{"compound": "rhombohedral barium titanate", "method": "hybrid DFT (HSE06)", "calculated minimum direct band gap [eV]": 4.335, "expt.": "BaTiO3 (P4mm): smallest direct gap = 3.05 eV (298 K, optical absorption)"}
{"compound": "Ga4InAlP4As2", "space_group": "Cm, No. 8", "system": "+2% biaxial strain in the (100) plane, other dimensions held", "method": "hybrid DFT (HSE06)", "calculated bandgap [eV]": 1.76}
{"compound": "InBN2", "space_group": "P3m1, No. 156", "method": "SevenNet-0 (machine-learned potential)", "E_form [eV/atom]": 0.12}
{"compound": "ordered Sc0.8Al0.2N", "space_group": "I4/mmm, No. 139", "system": "-1% uniaxial strain along [100]", "method": "DFT-PBE", "energy difference ΔE with respect to the unstrained lattice [meV atom⁻¹]": 1.411, "applied uniaxial stress (σ > 0 for tension) [GPa]": -3.927}